DFT results

crystal & symmetry & system & functional & volume per atom [Å³ per atom] \\
\hline
monoclinic ordered GeS₀.₄Se₀.₆ & C2/m & at 0.5 GPa & DFT (PBE) & 21.6 \\
hexagonal Ti₂InN & P6₃/mmc & +3% uniaxial strain parallel to [0001] & DFT (LDA) & 13.8 \\
hexagonal ordered Ta₀.₅Nb₀.₅Co₂ & P6̄m2 & -0.8% isotropic strain within the (0001) plane & DFT (PBE) & 12.5 \\
tetragonal RbAg₂SbTe₄ & I4̄2m & - & DFT (PBEsol) & 35.2 \\
trigonal TaNbCN & P3m1 & - & DFT (PBE) & 10.9 \\
trigonal InGaPSb & P3m1 & -0.5% isotropic strain within the (0001) plane & r²SCAN+D3(BJ) & 26.6 \\
rhombohedral BaAl₂ZrO₆ & R32 & at 4 GPa & rigid-ion Morse (force field) & 10.7 \\
hexagonal VW₄C₅ & P6̄m2 & - & DFT (PBE) & 10.2 \\
hexagonal WMoP₂I₂ & P6̄m2 & - & DFT (LDA) & 19.3 \\
monoclinic Li₂GaAlO₄ & C2/m & - & PET-MAD-S 1.6 (machine-learned potential) & 8.4 \\
MgGeN2 & P3m1 & - & RPBE & 12.9 \\
tetragonal Fe₂CoPd & P4/mmm & - & DFT (PBE) & 12.7 \\